According to RPA, on RPBE's structures, a (001) slab of tetragonal Pd7BiAs2 (No. 139) has an E_ads^RPA(OH) of 0.48 eV, a RPA adsorption energy of O of 1.49 eV and an E_ads(O) − E_ads(OH) (RPA) of 1.01 eV.

At the RPA, on RPBE's structures level, the (0001) surface of NiTeSe (P3m1) shows an E_ads^RPA(OH) of 1.19 eV.

At the RPA, on RPBE's structures level, a (0001) slab of rhombohedral ScHfCu2As3 (No. 160) (sites: 1) shows an E_ads^RPA(OH) of 1.15 eV.

At the RPA, on RPBE's structures level, a (0001) slab of trigonal palladium ditelluride (No. 164) shows an E_ads^RPA(OH) of 0.99 eV, a RPA adsorption energy of O of 1.92 eV and an E_ads(O) − E_ads(OH) (RPA) of 0.93 eV.